crystal, case, theory, remark, workfunction [eV]
WMoTe2S2, "2D form, under an in-plane biaxial strain of +2.4%", PBE, -, 4.94
WZrS3Se, "sheet, on the lattice of WMoS3Se", HSE06, doubtful, 5.84
HgSiS3, sheet, PBE, doubtful, 5.08
Fe2BiCl, 2D form, PBEsol, doubtful, 4.38
CuO, "2D form, -1.2% in-plane uniaxial strain perpendicular to the shortest lattice vector", PBEsol, -, 4.95
CoVS2Br2, 2D form, LDA, doubtful, 5.13
NbS2, 2D form, r2SCAN, -, 5.43
TiVTe4, 2D form, PBE, -, 4.67
HfNbSeSTe2, "sheet, +2.4% uniaxial strain in its plane, at right angles to a shortest lattice vector", PBEsol, -, 4.77
NbMoS4, 2D form, r2SCAN, -, 6.17
HfSnSe4, 2D form, PBEsol, -, 5.78
Hf2TaSe6, 2D form, PBE, -, 4.91
TiSe2, sheet, LDA, -, 5.66
TiVHfS6, sheet, revPBE, -, 5.69
Ga2Te3, "2D form, fixed In2Te3 cell", PBEsol, -, 5.35
HfPtSe3Te, "2D form, under an in-plane biaxial strain of -0.8%", PBEsol, doubtful, 4.49
Sn2ZrTe4Se2, 2D form, r2SCAN, -, 5.45
TaWSe4, 2D form, PBEsol, -, 5.36
Y2C2IBr, sheet, PBE, doubtful, 4.54
HfZrTaS6, "2D form, under an in-plane biaxial strain of +1.5%", PBEsol, -, 5.33
MgC12, "2D form, fixed CdC12 cell", rev-vdW-DF2, doubtful, 4.35
MgP2TiS6, 2D form, PBEsol, not the ground state, 4.45
MoReS4, "sheet, +1.5% biaxial strain in its plane", PBEsol, -, 4.51
ZrTiSe4, "2D form, under an in-plane biaxial strain of +2%", PBEsol, "doubtful: the k-mesh, or the interpolation on it, may be too coarse", 5.33